Within VASP (PBEsol with hybrid band edges), WS₂ (dopant: Nb, doping density: 10^20.7/cm³, growth: 900 °C at anion share 0.88) is found to have a log10 of the holes per cm³ of 20.70 and a supersaturation of 0.206 eV. RbTl(IO3)2 (R3m) was studied in DFT (r2SCAN), where its magnetic moment equals 0.00 μB/atom. B1 yttrium antimonide was studied in DFT (r2SCAN), where its magnetic moment equals 0.00 μB/atom. Within DFT (PBE), Th₂Ru₂In (P4/mbm) is found to have a magnetic moment of 0.00 μB/atom. HfO2: monoclinic HfO2 with 1 C and 4 H added, in charge state +2, structure 317dac was studied in our DFT code (PBEsol), where its energy from the start equals -3.27 eV. Within PBE barriers and bonds in kinetic Monte Carlo, the Au film grown at 320 K and 0.15 ML/s on the Pd(100) substrate strained by −2% is found to have a log10 of the islands per cm² of 12.61 and a seed left bare at 1 ML of 4.18 %. Within our DFT code (PBEsol), Si: silicon with 2 Si and 1 Sn added, structure 348860 is found to have an energy from the start of -1.80 eV. ZnGa₂GeN₄ (I4̄) was studied in hybrid DFT (HSE06), where its formation energy equals -0.39 eV/atom. In₂Re₃Se₆ (C2/c) was studied in DFT (r2SCAN), where its density equals 7.88 g/cm³, its energy above competing phases equals 56 meV/atom and its cohesive energy equals 4.32 eV/atom. Li₄Ni₅O₇ (P3̄m1) was studied in DFT (r2SCAN), where its formation energy equals -1.46 eV/atom. Within r2SCAN+rVV10, NaBiO2 (C2/c) is found to have a density of 7.25 g/cm³, an energy above competing phases of -34 meV/atom and a cohesive energy of 3.87 eV/atom. Within DFT (r2SCAN), ErPt(2 1 0) surface (Pnma) is found to have a work function of 3.49 eV.